Computed values

Nb5CN4(001) [I4/m], 8.8 Å film by r²SCAN → density of states within about 0.2 eV of the Fermi level 0.475 states/eV per atom
Sn2Si3C4Ge [P3m1], (11-20) surface, 5.2 Å film by PET-OMat-S (machine-learned potential) → surface energy 1.19 J/m2
BaLu2Zr [P-6m2], (11-20) surface, 6.9 Å film by PBEsol → work function 2.65 eV
ordered Hf0.5Zr0.5N [P-6m2], O-on-N substitution, 1 in 18 by PBE → lattice constant a 3.169 Å, lattice constant c 5.478 Å, mean distance from the doped site to its 6 nearest neighbours 2.323 Å, change in volume per atom 0.057 %
LaSbTe(100) [P4/nmm], 8.8 Å film by PBEsol → ionization energy 4.34 eV
BeF2(10-11) [P6_222], 13.3 Å film by r²SCAN → mean distance to the nearest neighbour 1.513 Å, distance between the film's outermost nuclei 11.60 Å, shortest distance between two atoms 1.427 Å
PtCu5 [C2/m], (100) surface, 15.7 Å film by MEAM (force field) → surface energy 1.26 J/m2
calcite-type FeBO3 by HSE06 → calculated widest gap near the Fermi level 3.470 eV, calculated gap between filled and empty levels 3.470 eV, largest spin moment on one atom 4.256 μB; vs measured: ordered moment 4.7 μB (for Fe, 77 K)
CuAu-ordered In0.5Ga0.5Sb by LDA → volume 30.9 Å³/atom
Pt5HgP [P4/mmm], Au substituting for Pt (12-fold site), 1 in 20 by r2SCAN+SOC → density of states within about 0.4 eV of the Fermi level 0.389 states/eV per atom
LaLuO3(100) [Pnma], 12.0 Å film by PBE+D3(BJ) → electron affinity 2.13 eV
ordered InGa0.5Al0.5O3 [P-6m2], neutral Al-on-In antisite, 30-atom cell by mBJ → calculated widest gap near the Fermi level 3.419 eV, calculated gap between filled and empty levels 3.419 eV